Relaxed structures from a DFT study of P substituting for Al at the coincidence interface of Al3Sc(111) with N-terminated wurtzite AlN(000-1)

They can include metastable forms and reference structures, such as a clean host or a free molecule. Learned potentials proposed many of the starting structures, and made any amorphous part.

A slab (Al132N52PSc27, net moment 6.4 μB), relaxed in r2SCAN with the first 42 atoms held:
212
Lattice="11.5584 0 0 -5.7792 10.0099 0 0 0 37.7" pbc="T T F"
N 8.093 0.797 13.529
N -0.288 1.554 13.53
Al 9.463 2.091 13.466
N 9.018 3.924 13.533
N 5.02 0.044 13.587
N 2.839 2.342 13.647
N 5.932 3.157 13.574
N 0.586 4.606 13.583
N 3.678 5.422 13.57
N 6.767 6.238 13.65
N -1.651 6.96 13.588
N 1.432 7.695 13.643
N 4.521 8.515 13.576
N -3.883 9.276 13.588
Al 3.24 0.523 14.183
Al 6.345 1.363 14.18
Al 1.031 2.829 14.208
Al 4.173 3.673 14.19
Al 7.252 4.425 14.202
Al -1.172 5.153 14.186
Al 1.919 5.875 14.188
Al 4.947 6.727 14.184
Al -3.413 7.491 14.183
Al -0.34 8.261 14.179
Al 2.761 9.023 14.195
Al 5.872 9.765 14.184
Al -2.12 7.066 16.731
Al -3.563 9.593 16.725
Al -0.656 9.577 16.728
Al 6.552 2.018 16.8
Al 0.74 2.106 16.828
Sc 3.612 2.074 16.824
Al 5.075 4.538 16.765
Al 7.989 4.525 16.83
Al -0.712 4.599 16.801
Al 2.209 4.629 16.763
Sc 6.587 7.032 16.822
Sc 0.801 7.121 16.827
Al 3.72 7.064 16.758
Al 2.271 9.589 16.826
Al 5.16 9.605 16.795
Sc 9.444 2.069 16.915
N 3.24 0.551 6.542
N 4.124 3.631 6.534
N 1.892 5.927 6.54
N 5.008 6.716 6.501
N -3.433 7.481 6.543
N -0.328 8.249 6.52
N 6.351 1.312 6.554
N 0.998 2.846 6.592
N 7.237 4.4 6.554
N -1.214 5.17 6.567
N 2.786 9.017 6.56
N 5.895 9.795 6.617
Al 5.07 0.016 6.836
N 9.461 2.09 6.815
Al -1.601 6.952 6.843
Al 4.616 8.488 6.845
Al 8.087 0.833 6.874
Al -0.296 1.562 6.86
Al 2.733 2.363 6.864
Al 5.918 3.054 6.858
Al 9.06 3.91 6.876
Al 0.519 4.604 6.85
Al 3.721 5.474 6.853
Al 6.728 6.217 6.852
Al 1.393 7.745 6.859
Al -3.928 9.295 6.878
N 4.981 0.037 8.811
Al 9.452 2.083 8.834
N 2.843 2.329 8.799
N 5.895 3.166 8.798
N 0.59 4.684 8.816
N 3.657 5.402 8.8
N 6.806 6.215 8.793
N -1.682 6.985 8.815
N 1.465 7.715 8.797
N 4.523 8.494 8.817
N -3.842 9.263 8.815
N 8.104 0.757 8.889
N 8.976 3.917 8.889
N -0.308 1.581 8.968
Al 6.318 1.327 9.183
Al 1.042 2.875 9.185
Al -1.202 5.192 9.195
Al 5 6.709 9.203
Al -0.334 8.254 9.206
Al 5.893 9.766 9.172
Al 3.244 0.541 9.296
Al 4.125 3.63 9.288
Al 7.218 4.434 9.29
Al 1.899 5.936 9.292
Al -3.424 7.479 9.295
Al 2.779 8.988 9.296
N 6.309 1.343 11.149
N 3.227 0.55 11.218
N 1.07 2.87 11.162
N 4.128 3.632 11.204
N 7.208 4.443 11.203
N -1.182 5.19 11.159
N 1.904 5.94 11.21
N 5.007 6.704 11.169
N -3.436 7.475 11.218
N -0.317 8.253 11.18
N 2.762 8.981 11.21
N 5.908 9.738 11.151
Al 8.073 0.78 11.543
Al -0.274 1.557 11.458
N 9.448 2.096 11.456
Al 5.015 0.041 11.64
Al 9.009 3.948 11.551
Al 0.578 4.636 11.643
Al -1.644 6.965 11.643
Al 4.556 8.501 11.639
Al 2.809 2.349 11.678
Al 5.908 3.131 11.657
Al 3.682 5.429 11.652
Al 6.768 6.224 11.681
Al 1.435 7.714 11.679
Al -3.891 9.273 11.657
Sc 0.807 0.429 19.223
Al 3.675 0.389 19.169
Sc 6.567 0.368 19.22
Al 9.472 0.384 19.202
Al -0.662 2.931 19.205
Al 2.208 2.934 19.171
Al 5.118 2.896 19.153
Al 7.975 2.897 19.204
Sc -2.147 5.418 19.224
Al 0.767 5.409 19.151
Sc 3.67 5.41 19.224
Al 6.543 5.381 19.172
Al -3.547 7.926 19.171
Al -0.683 7.912 19.168
Al 2.255 7.909 19.171
Al 5.122 7.924 19.151
Sc 0.783 3.752 21.55
Al -0.652 1.238 21.567
Al 2.228 1.243 21.559
Al 5.112 1.233 21.552
Al 8.005 1.233 21.563
Al -2.114 3.748 21.568
Al 3.668 3.746 21.558
Sc 6.548 3.733 21.558
Al -3.56 6.244 21.562
Al -0.668 6.247 21.55
Al 2.236 6.243 21.557
Al 5.117 6.241 21.562
Sc -2.105 8.746 21.553
Al 0.784 8.742 21.553
Sc 3.678 8.741 21.552
Al -4.991 8.75 21.561
Al 0.784 2.07 23.921
Sc 3.673 2.076 23.922
Al 6.561 2.078 23.934
Sc 9.452 2.073 23.928
Al -0.66 4.572 23.922
Al 2.234 4.579 23.919
Al 5.114 4.581 23.922
Al 7.999 4.572 23.925
Al -2.11 7.08 23.916
Sc 0.784 7.08 23.908
Al 3.681 7.07 23.913
Sc 6.566 7.077 23.94
Al -3.553 9.577 23.921
Al -0.663 9.583 23.925
Al 2.229 9.585 23.926
Al 5.121 9.581 23.922
Sc 0.78 0.397 26.282
Al 3.66 0.38 26.292
Sc 6.563 0.419 26.269
Al 9.463 0.422 26.311
Al -0.683 2.896 26.314
Al 2.241 2.898 26.288
Al 5.125 2.935 26.289
Al 8.007 2.915 26.324
Sc -2.102 5.407 26.264
Al 0.793 5.421 26.265
Sc 3.681 5.424 26.3
Al 6.57 5.393 26.312
Al -3.527 7.917 26.32
Al -0.685 7.926 26.267
Al 2.242 7.914 26.266
Al 5.139 7.91 26.311
Al 4.972 1.33 28.503
Al 0.786 8.641 28.489
Sc 0.804 3.76 28.583
Al -3.471 6.163 28.638
Al -0.659 6.209 28.575
Sc 3.663 8.756 28.639
Al 2.183 1.23 28.702
Al 8.137 1.323 28.686
Al -2.091 3.703 28.729
Al 3.671 3.829 28.714
Al 5.155 6.25 28.731
Al 2.263 6.262 28.714
Al -4.948 8.749 28.687
Al -0.655 1.232 28.767
Sc 6.545 3.717 28.779
Sc -2.047 8.756 28.838
Al 6.364 0.352 30.498
Al -0.598 4.647 30.922
P -1.974 6.8 30.852
Sc 0.619 7.27 30.923
Al 0.793 2.112 31.025
Sc 3.76 2.087 30.967
Sc 6.892 7.003 31.017
Al 3.767 7.083 31.041
Al 5.247 9.511 30.959
Al 2.201 4.686 31.146
Al 4.962 4.72 31.138
Al -3.712 9.773 31.195

A slab (Al132N52PSc27, net moment 6.4 μB), relaxed in r2SCAN with the first 42 atoms held:
212
Lattice="11.5584 0 0 -5.7792 10.0099 0 0 0 37.7" pbc="T T F"
N 8.093 0.797 13.529
N -0.288 1.554 13.53
Al 9.463 2.091 13.466
N 9.018 3.924 13.533
N 5.02 0.044 13.587
N 2.839 2.342 13.647
N 5.932 3.157 13.574
N 0.586 4.606 13.583
N 3.678 5.422 13.57
N 6.767 6.238 13.65
N -1.651 6.96 13.588
N 1.432 7.695 13.643
N 4.521 8.515 13.576
N -3.883 9.276 13.588
Al 3.24 0.523 14.183
Al 6.345 1.363 14.18
Al 1.031 2.829 14.208
Al 4.173 3.673 14.19
Al 7.252 4.425 14.202
Al -1.172 5.153 14.186
Al 1.919 5.875 14.188
Al 4.947 6.727 14.184
Al -3.413 7.491 14.183
Al -0.34 8.261 14.179
Al 2.761 9.023 14.195
Al 5.872 9.765 14.184
Al -2.12 7.066 16.731
Al -3.563 9.593 16.725
Al -0.656 9.577 16.728
Al 6.552 2.018 16.8
Al 0.74 2.106 16.828
Sc 3.612 2.074 16.824
Al 5.075 4.538 16.765
Al 7.989 4.525 16.83
Al -0.712 4.599 16.801
Al 2.209 4.629 16.763
Sc 6.587 7.032 16.822
Sc 0.801 7.121 16.827
Al 3.72 7.064 16.758
Al 2.271 9.589 16.826
Al 5.16 9.605 16.795
Sc 9.444 2.069 16.915
N 3.24 0.551 6.54
N 4.124 3.631 6.533
N 1.892 5.927 6.539
N 5.008 6.716 6.5
N -3.432 7.481 6.541
N -0.328 8.248 6.519
N 6.351 1.312 6.552
N 0.998 2.846 6.588
N 7.237 4.399 6.552
N -1.214 5.17 6.564
N 2.786 9.017 6.558
N 5.895 9.795 6.614
Al 5.07 0.016 6.835
N 9.461 2.09 6.813
Al 0.519 4.604 6.849
Al -1.601 6.952 6.842
Al 4.616 8.488 6.844
Al 8.087 0.833 6.872
Al -0.296 1.562 6.858
Al 2.733 2.363 6.862
Al 5.918 3.054 6.856
Al 9.06 3.91 6.874
Al 3.72 5.473 6.852
Al 6.729 6.217 6.85
Al 1.394 7.745 6.858
Al -3.928 9.295 6.877
N 4.982 0.037 8.81
Al 9.453 2.083 8.831
N 2.843 2.329 8.798
N 5.895 3.166 8.796
N 0.59 4.684 8.815
N 3.657 5.402 8.799
N 6.806 6.215 8.792
N -1.681 6.985 8.814
N 1.465 7.715 8.796
N 4.523 8.494 8.815
N -3.842 9.263 8.814
N 8.104 0.757 8.888
N 8.976 3.917 8.888
N -0.307 1.581 8.964
Al 6.319 1.326 9.182
Al 1.042 2.874 9.185
Al -1.202 5.192 9.195
Al 5 6.709 9.203
Al -0.334 8.254 9.205
Al 5.893 9.767 9.172
Al 3.244 0.541 9.295
Al 4.126 3.63 9.287
Al 7.218 4.434 9.29
Al 1.899 5.936 9.291
Al -3.424 7.479 9.294
Al 2.779 8.988 9.295
N 6.309 1.343 11.148
N 3.227 0.55 11.217
N 1.07 2.87 11.162
N 4.128 3.632 11.203
N 7.208 4.443 11.202
N -1.182 5.19 11.159
N 1.904 5.939 11.209
N 5.007 6.704 11.169
N -3.436 7.475 11.217
N -0.317 8.253 11.18
N 2.762 8.981 11.209
N 5.909 9.738 11.151
Al 8.073 0.78 11.544
Al -0.274 1.557 11.46
N 9.448 2.096 11.456
Al 5.014 0.041 11.64
Al 9.009 3.948 11.551
Al 0.578 4.636 11.643
Al -1.644 6.965 11.643
Al 4.556 8.501 11.639
Al 2.809 2.349 11.678
Al 5.908 3.131 11.656
Al 3.682 5.429 11.652
Al 6.768 6.224 11.681
Al 1.436 7.714 11.678
Al -3.891 9.273 11.657
Al 5.123 7.922 19.15
Sc 0.807 0.428 19.222
Al 3.679 0.387 19.167
Sc 6.569 0.366 19.226
Al 9.471 0.382 19.202
Al -0.661 2.93 19.205
Al 2.208 2.932 19.171
Al 5.121 2.893 19.15
Al 7.977 2.894 19.207
Sc -2.146 5.417 19.224
Al 0.767 5.408 19.15
Sc 3.671 5.408 19.223
Al 6.545 5.38 19.172
Al -3.546 7.924 19.17
Al -0.681 7.911 19.168
Al 2.257 7.909 19.169
Sc 0.783 3.751 21.55
Sc -2.102 8.743 21.548
Al -0.655 1.236 21.567
Al 2.227 1.238 21.555
Al 5.118 1.228 21.554
Al 8.004 1.23 21.573
Al -2.114 3.745 21.569
Al 3.67 3.744 21.554
Sc 6.552 3.728 21.557
Al -3.559 6.24 21.559
Al -0.669 6.243 21.552
Al 2.233 6.242 21.554
Al 5.121 6.238 21.557
Al -4.991 8.744 21.554
Al 0.787 8.741 21.56
Sc 3.677 8.738 21.555
Al 0.781 2.07 23.918
Sc 3.676 2.07 23.912
Sc 9.453 2.072 23.934
Al -0.662 4.569 23.93
Al 2.232 4.574 23.917
Al 5.12 4.576 23.911
Al 8.001 4.564 23.933
Al -2.107 7.073 23.92
Sc 0.786 7.073 23.908
Al 3.684 7.068 23.909
Sc 6.565 7.07 23.937
Al -3.558 9.571 23.898
Al -0.643 9.587 23.93
Al 5.118 9.575 23.915
Al 6.567 2.063 23.953
Al 2.22 9.59 23.954
Al 3.63 0.395 26.215
Al 5.093 2.947 26.241
Al 2.27 7.917 26.245
Sc 0.786 0.384 26.269
Al 9.466 0.403 26.305
Al -0.684 2.888 26.317
Al 2.225 2.896 26.27
Al 8 2.911 26.328
Sc -2.1 5.398 26.284
Al 0.791 5.428 26.28
Sc 3.686 5.406 26.286
Al 6.576 5.372 26.324
Al -3.533 7.895 26.313
Al -0.67 7.917 26.25
Al 5.136 7.9 26.303
Sc 6.519 0.448 26.425
P 4.811 1.383 28.403
Al 0.861 8.483 28.445
Al 2.151 1.233 28.621
Sc 0.794 3.743 28.591
Al -0.668 6.235 28.645
Al 8.312 1.366 28.682
Al 3.613 3.824 28.655
Al -3.538 6.181 28.691
Al 2.27 6.216 28.688
Al 5.139 6.197 28.687
Al -4.94 8.728 28.663
Sc 3.703 8.726 28.651
Sc -1.962 8.857 28.661
Al -0.617 1.221 28.784
Sc 6.483 3.553 28.761
Al -2.076 3.767 28.816
Al 6.326 0.452 30.139
Sc 3.843 1.982 30.792
Al -2.131 6.876 30.949
Sc 0.786 7.259 30.931
Al 0.911 2.02 31.027
Al -0.479 4.699 31.021
Al 3.694 6.983 31.041
Sc 6.58 6.988 31.014
Al -3.579 9.549 31.047
Al 5.312 9.577 30.979
Al 2.225 4.566 31.144
Al 4.925 4.606 31.099
